{"compound": "gaseous Bi(vinyl)3", "system": "name: trivinylbismuth", "method": "binary-encounter-Bethe (BEB) theory on Hartree-Fock orbitals with an ωB97M-V threshold", "remark": "not checked against measurements", "peak electron-impact total ionization cross section (TICS) [Å²]": 19.6, "electron ionization (EI) cross-section peak energy [eV]": 66}
{"compound": "3C-carborundum", "system": "substitutional F impurity at the C site, 3C structure, defect charge +2, electron spin 1/2, nearly C3v-symmetric", "method": "HSE06", "remark": "probably depends on the cell's size", "combined contribution of all carbon atoms to the net spin magnetisation [electrons]": 0.17, "combined contribution of all fluorine atoms to the net spin magnetisation [electrons]": 0.05, "combined contribution of all silicon atoms to the net spin magnetisation [electrons]": 0.78}
{"compound": "abstraction reaction IrH(CO)₄ + OH → Ir(CO)₄ + H₂O in the gas phase", "method": "transition-state theory with Eckart tunneling on r2SCAN-D4//ωB97X-D3(BJ)", "remark": "not checked against measurements; overstated, as the saddle lies below the reactants; strong spin-orbit coupling is left out", "log10 k_HPL at 100 °C (k in cm³/molecule/s)": -10.3, "log10 k_HPL at 200 °C (k in cm³/molecule/s)": -10.6, "log10 k_HPL at 300 °C (k in cm³/molecule/s)": -10.7, "log10 k_HPL at 400 °C (k in cm³/molecule/s)": -10.9}
{"compound": "clean (100) surface of TiN", "system": "reaction Mo(NtBu)2(NMe2)2 → Mo(NtBu)2(NMe2)* + NMe2* (Mo(NtBu)2(NMe2)2 = bis(tert-butylimido)bis(dimethylamido)molybdenum) at a full inhibitor layer of aniline (bound by aniline → C6H6N* + ½ H2; 4.5 per nm²), 10 Pa gas pressure, 1.78 nm² cell", "method": "transition-state theory on r2SCAN+rVV10", "remark": "not checked against measurements; from a constrained structure, not a true saddle; with estimated vibrations", "log10 of the reaction probability per impingement at T = 250 °C": -57.8}
{"compound": "monoclinic hafnium dioxide", "system": "substitutional P impurity at the O site, charge -1, on the O site with 3 Hf at 2.04 to 2.14 Å, atom: O with 3 Hf at 2.07 to 2.16 Å and 1 O at 2.67 Å, 2.7 Å from the defect", "method": "r2SCAN ΔSCF", "remark": "such values missed their lab check", "O 1s core-level shift relative to the same site in the perfect crystal [eV]": -0.65, "O 1s core-level binding energy shift relative to the average over O sites in the perfect crystal [eV]": -0.90, "initial-state O 1s binding-energy shift with respect to the corresponding site in the pristine crystal [eV]": -0.44, "final-state contribution to the O 1s core-level shift relative to the same site in the perfect crystal [eV]": -0.21}
{"compound": "Al(Me-amd)Cl adsorbed on Al/Sc-terminated Al3Sc(111)", "system": "Me-amd: N,N'-dimethylacetamidinate", "method": "optB88-vdW//rev-vdW-DF2", "remark": "the same calculation in rev-vdW-DF2 missed its lab check", "formation energy relative to Al(s), CH₄(g), NH₃(g), HCl(g) and H₂(g) [eV]": 0.57}
{"compound": "Al on Ti's site in a stack of orthorhombic Hf0.5Zr0.5O2 between TiN(111) electrodes", "system": "in the electrode's outer plane at interface 1, at a site bonded to 3 N + 1 O + 1 Zr, 6.3×10¹³ per cm²", "method": "PBEsol", "remark": "one site in one model; includes another atom's leaving its site; the oxide holds a little charge at the Fermi level; only its sign was checked against measurements", "change in the barrier to electrons at the gate electrode (positive when the effective work function goes up) [eV]": 0.03}
{"compound": "the gas-phase dissociation V(O)H2⁻ → VH2 + O⁻", "method": "ωB97M-V//ωB97X-D3(BJ)", "remark": "not checked against measurements; unsure, as CCSD(T) disagrees", "fragmentation energy at 0 K [eV]": 6.56}
{"compound": "Li₂PdH₂", "space_group": "I4/mmm", "system": "after r2SCAN structural relaxation", "method": "r2SCAN+SOC + Boltzmann transport with a constant mean free path", "remark": "not checked against measurements", "transverse orbital magnetoresistance Δρ/ρ at Bλ = 100 T nm (averaged over three axes) [%]": 0.93, "transverse orbital magnetoresistance Δρ/ρ at Bλ = 1000 T nm (averaged over three axes) [%]": 42, "orbital contribution to the longitudinal magnetoresistance at Bλ = 100 T nm, averaged over x, y and z [%]": 1.1, "orbital contribution to the longitudinal magnetoresistance at Bλ = 1000 T nm, averaged over x, y and z [%]": 52}
{"compound": "aqueous cleavage of the Ge-Ge bond of Ge(GeH3)(OH)2-GeH3 (a cluster model of germanium) by acid hydrolysis with H3O⁺", "system": "3 additional explicit water molecules, 1 M etchant, associative pathway, not the lowest path found", "method": "r2SCAN-D4/SMD//B3LYP-D4", "remark": "this method missed its lab check; probably too high, as the hydronium must stay beside the bond; ωB97M-V's barriers for Ge and SiGe are far above those from measured etch rates", "Gibbs energy of activation at 25 °C taken as the largest increase from the reactants or any preceding minimum [kJ/mol]": 166.7}
{"compound": "alpha-aluminium oxide", "space_group": "R3̄c", "system": "substitutional As impurity at the O site", "method": "r2SCAN with HSE06 band edges", "remark": "the host's gap may be too narrow; this method missed its lab check", "(+1/0) charge transition level above the VBM [eV]": 3.78, "(+1/0) charge transition level below the CBM [eV]": 4.33, "(0/-1) charge transition level above the VBM [eV]": 4.83, "(0/-1) charge transition level below the CBM [eV]": 3.28}
{"compound": "niobium(IV) carbide (NbC)", "space_group": "Fm3̄m", "system": "substitutional W impurity at the Nb site", "method": "PBEsol on r2SCAN geometries", "remark": "not checked against measurements; the ideal crystal is unstable in this method", "solution energy of W relative to bulk W and bulk Nb [eV]": 1.54}
{"compound": "a free-standing (001) film of 4 cation layers cut from polar orthorhombic (Pca21) Hf0.5Zr0.5O2", "system": "polar axis c, Hf and Zr in alternate planes, with 2 × (O replaced by 2 F) on each face per 26 Å² cell, faces named by its polarization as cut", "method": "PBEsol on r2SCAN+rVV10 geometries", "remark": "not checked against measurements", "energy of the uncleaved crystal above the bulk monoclinic phase (space group P21/c) [meV per cation]": 55.8}
{"compound": "Zn-doped rocksalt Al₀.₇₅Sc₀.₂₅N with 6.25% cation substitution and charge-compensating vacancies on 2.08% of the nitrogen sites", "system": "zero pressure, one Al₃₃Sc₁₂Zn₃N₄₇ SQS", "method": "HSE06 on r2SCAN+rVV10 geometries", "remark": "the same calculation in r2SCAN+rVV10 missed its lab check", "relative energy with respect to the wurtzite phase [meV per formula unit]": 159.3}
{"compound": "gas-phase dissociative ionization e⁻ + SiH2Et → SiHEt + H⁺ + 2 e⁻", "method": "B2GP-PLYP-D3(BJ)//ωB97X-D3(BJ)", "remark": "not checked against measurements", "thermochemical threshold Eth(0 K) [eV]": 16.51}
{"compound": "amorphous oxide of In and Ga in the atomic ratio 1:1", "system": "O atom (neighbours Ga at 1.84 Å (which has 4 O), Ga at 1.85 Å (4 O), In at 2.12 Å (6 O)), defect-free, melt-quenched sample 1, broadened by 1 eV, energy scale aligned to the experimental peak of ZnO", "method": "r2SCAN with half a core hole", "remark": "such values missed their lab check; a learned potential made the glass", "E_onset (O K-edge, σ = 0.25 Mb) [eV]": 532.24, "centroid energy of the O K-edge absorption spectrum between 528 and 548 eV [eV]": 539.38, "1st peak energy in O K-XANES (of 2 peaks) [eV]": 536.8, "O K-edge photoabsorption peak location (no. 2 of 2) [eV]": 538.9}
{"compound": "gas-phase reaction SiCl3(CH2CH2CH3) + SiH3OSiOSiH3 → SiCl(OSiH3)2(SiCl2(CH2CH2CH3))", "system": "second reactant: a molecular model of a twofold Si, which is a silylene; surface modeled: silica", "method": "ωB97X-D3(BJ)", "Si–Cl distance in the product (broken bond) [Å]": 3.51, "Mayer bond order (MBO) of the cleaved Si–Cl bond in the product": 0.03}
{"compound": "amorphous Ta₂O₅ surface with an OH density of 4.7 nm⁻²", "system": "MoO2Cl2 adsorbed on a full inhibitor layer of acetic acid (bound by AcOH + OH* → C2H3O2* + H2O; 3.9 per nm²), A = 1.27 nm² per cell", "method": "optB88-vdW//r2SCAN+rVV10", "remark": "not checked against measurements; one patch of a glass that a learned potential made; the slab has a lower form", "adsorption energy for molecular (undissociated) adsorption, negative if favourable [eV]": -1.29}
{"compound": "tetragonal BaTiO₃(001) thin film (space group P4mm) with gold (001) top and bottom electrodes shorted together", "system": "16 cation layers, TiO₂-terminated bottom and BaO-terminated top, fcc Au strained to match the film, abrupt interfaces, single domain, polarization up after spontaneous reversal from down", "method": "LDA on r2SCAN+rVV10 geometries", "remark": "not checked against measurements; sensitive to the k-mesh; a band edge is near the Fermi level in r2SCAN+rVV10, so carriers may spill into the film", "electric field in the film perpendicular to the interfaces (positive in the polarisation direction) [MV/cm]": 0.5}
{"compound": "gas-phase dissociation GeMe3(CH2tBu)⁺ → GeMe3⁺ + CH2tBu", "method": "ωB97M-V//ωB97X-D3(BJ)", "remark": "not checked against measurements", "fragmentation energy at 0 K [eV]": 1.12}
{"compound": "the gas-phase dissociation Si(NH2)4 → Si(NH2)3 + NH2", "method": "B2GP-PLYP-D3(BJ)//ωB97X-D3(BJ)", "remark": "not checked against measurements", "D_0 [eV]": 4.80}
{"compound": "single molybdenum adatom on W(110) whose surface layer is a quarter Ti", "method": "transition-state theory on RPBE with r2SCAN+rVV10's prefactor", "remark": "not checked against measurements; the added element's arrangement is assumed", "jump rate per path along the easiest diffusion direction at 25 °C [s⁻¹]": 4.1e-11, "jump rate per path along the easiest diffusion direction at 100 °C [s⁻¹]": 1.6e-06, "jump rate per path along the easiest diffusion direction at 250 °C [s⁻¹]": 0.29, "jump rate per path along the easiest diffusion direction at 400 °C [s⁻¹]": 230}
{"compound": "Mo((CH₃)₃CNH₂)(NH)* dissociation to Mo(NH)* + (CH₃)₃CNH₂* on β-Mo₂N(001) (Mo/N-terminated)", "method": "harmonic transition-state theory on RPBE//rev-vdW-DF2", "remark": "the program warned about an electronic state; no saddle, and the path may rise further", "log₁₀(k_−1/s⁻¹), reverse step, per site with θ = 1 for each reacting adsorbate, T = 300 °C": 9.0}
{"compound": "[Cu(C₂H₇NO)₂]⁺ cation in water", "system": "linear, singlet, ligand bound by 2 amine N, protonated at alcohol O ×2; ligand, in any protonation state: ethanolamine", "method": "B3LYP-D4/C-PCM with no outer waters", "highest harmonic vibrational frequency [1/cm]": 3795}